First-principles data

wurtzite gallium(III) nitride, P on the N site next to the N self-interstitial / HSE06 hybrid DFT (remark: P_N–N_i(+3) has rearranged away from the named sites) / E$_{b}$ (energy cost of separating the pair) for ($\mathrm{P_{N}}$–$\mathrm{N_{i}}$)$^{3+}$ formed from $\mathrm{P_{N}}^{1+}$ + $\mathrm{N_{i}}^{2+}$ 2.77 eV
ordered Hf$_{0.5}$Zr$_{0.5}$O$_{2}$ in Pc, Ga on the Hf site next to Y on the Hf site, ordered alloy / r2SCAN meta-GGA / E$_{b}$ (energy cost of separating the pair) for ($\mathrm{Ga_{Hf}}$–$\mathrm{Y_{Hf}}$)$^{1-}$ formed from $\mathrm{Ga_{Hf}}^{0}$ + $\mathrm{Y_{Hf}}^{1-}$ 0.18 eV / E$_{b}$ (energy cost of separating the pair) for ($\mathrm{Ga_{Hf}}$–$\mathrm{Y_{Hf}}$)$^{2-}$ formed from $\mathrm{Ga_{Hf}}^{1-}$ + $\mathrm{Y_{Hf}}^{1-}$ -0.05 eV
diamond cubic silicon, Sn at a substitutional site next to a Co interstitial / HSE06 hybrid DFT / E$_{b}$ (energy cost of separating the pair) for Fermi energy at the valence band edge 0.01 eV / E$_{b}$ (energy cost of separating the pair) for Fermi energy at mid-gap 0.01 eV / E$_{b}$ (energy cost of separating the pair) for Fermi energy at the conduction band edge -0.04 eV / E$_{b}$ (energy cost of separating the pair) for neutral defects -0.04 eV
m-zirconium dioxide, Al on the Zr site next to F on the O site / HSE06 hybrid DFT (remark: the host may rearrange around Al_Zr(+1)) / E$_{b}$ (energy cost of separating the pair) for Fermi level at the host's own trapped hole's level -0.18 eV